Calculated properties

Q: What does r²SCAN+D3(BJ) give for monoclinic SnHfS$_2$Se$_2$ (space group No. 12)?
A: The ⟨d⟩ from the Hf site to its 6 NNs is 2.602 Å.